Compound & Space group & System & Functional & Remark & Result \\
\hline
Al8Mo3 & C2/m & Mo on Al's site, the 4i Al site whose nearest neighbor is Al at 2.68 Å, cell with β = 101° & PBEsol + defect scattering theory & not checked against measurements; only the initial slope, as a whole at.% may add far less; may not be converged with the cell's size & residual resistivity in the dilute limit (averaged over directions) 5720 μΩ cm per at.% \\
amorphous Si3N4 with 4.3 NH2 and 4.3 NH per nm², carrying the product of N-H* + MoOF4 → N-MoOF3* + HF & - & H2 adsorbed, 1.16 nm² cell & transition-state theory on HSE06-D3(BJ)//r²SCAN+rVV10 & not checked against measurements; one patch of a glass that a learned potential made; the slab has a lower form & log10 of the rate constant of molecular desorption in s⁻¹ (150 °C) 12.8; log10 of the rate constant of molecular desorption in s⁻¹ (250 °C) 12.8; log10 of the rate constant of molecular desorption in s⁻¹ (350 °C) 12.9; log10 of the rate constant of molecular desorption in s⁻¹ (450 °C) 12.8 \\
Ge(100)-(2×1), with one H on each dimer atom & - & etch step (*Ge)2(*GeH)GeH + CF2(g) → (*Ge)(*GeH)GeH-CF2-*Ge (CF2 inserting into the Ge-Ge back bond), 1.28 nm² cell & rev-vdW-DF2//r²SCAN+rVV10 & not checked against measurements & adsorption energy before reaction (negative if bound) -0.18 eV; reaction energy (from the separated reactants to the product) -1.35 eV \\
amorphous In-Ga-Zn oxide (In:Ga:Zn = 4:2:3) & - & O atom (bonded to 3 In; 2.54 Å from the defect) at an O vacancy holding two H (charge +2; as one H on metal and a hydroxyl; the missing O was bonded to 4 In; nearest metals In at 2.1 Å, In at 2.3 Å, In at 2.6 Å, In at 2.6 Å and In at 3.3 Å) & LAK on r²SCAN geometries & such values missed their lab check; a learned potential made the glass & quadrupole coupling C_Q of ¹⁷O 6.01 MHz \\